{"compound": "MnO₆RhSn", "space_group": "P4₂nm, tetragonal", "method": "r²SCAN+U shifted to the HSE06 gap", "calculated onset–gap separation (E_onset − E_gap) [eV]": 0.06, "absorption threshold for vertical transitions at α = 10 μm⁻¹ [eV]": 1.70, "linear absorption coefficient (direct transitions, 589 nm) [per μm]": 14, "ideal PCE at 0.5 μm absorber thickness (direct transitions only) [%]": 28.8}
{"compound": "AuBr₇Cs₂", "space_group": "I4/mmm, tetragonal", "method": "r²SCAN+rVV10 shifted to the HSE06 gap", "n_o(589 nm)": 3.45, "n_c(589 nm)": 3.17}
{"compound": "Au₂NiPd₈", "space_group": "P1̄, triclinic", "method": "DFT (r2SCAN)", "maximum ρλ over the transport axes [×10⁻¹⁶ Ω m²]": 13.3, "current spin polarization [%]": 41}
{"compound": "LaAg2F6", "space_group": "C2/m", "method": "hybrid DFT (HSE06)", "size of the largest magnetic moment inside any silver atomic sphere [μ_B]": 0.34}
{"compound": "C₃H₇N₁₁O₂", "space_group": "Cc, monoclinic", "method": "r²SCAN+rVV10", "m*_DOS (electrons) [m0]": 14, "conduction-band effective DOS at 300 K [per cm³]": 1.4e+21, "ΔE to next CB [eV]": 0.00, "hole effective mass [m0]": 7.0, "effective hole mass for density of states calculations [m0]": 6.9, "effective density of states at the valence band edge at 300 K [per cm³]": 4.5e+20}
{"compound": "Hf₄MnZn₃", "space_group": "P4/mmm, tetragonal", "method": "DFT (r2SCAN)", "imaginary part of the interband dielectric function at 3 eV": 19, "imaginary part of the interband dielectric function at 5 eV": 9.4}
{"compound": "Cr₃Mn", "space_group": "P4/mmm, tetragonal", "method": "DFT (r2SCAN)", "bare Drude plasma energy [eV]": 3.63, "smallest principal value of unscreened ħω_p [eV]": 3.23, "lowest volume plasmon energy E_p [eV]": 15.58, "solar absorptivity of the opaque material [%]": 51, "fraction of daylight transmitted by a 10-nm-thick film [%]": 30, "bandwidth of hyperbolic dispersion [eV]": 0.00}
{"compound": "Cl₆RbTl₂U", "space_group": "R3, rhombohedral", "method": "r²SCAN+U", "conduction-band effective mass [m0]": 1.50}